| Formula | Space group | Case | Theory | Average DOS within approximately ±0.4 eV of the Fermi level [states/eV per atom] |
|---|---|---|---|---|
| SrZn3Ga | #107 | Ge_Ga center, substituted fraction x = 1/5 | r2SCAN+D3(BJ) | 0.379 |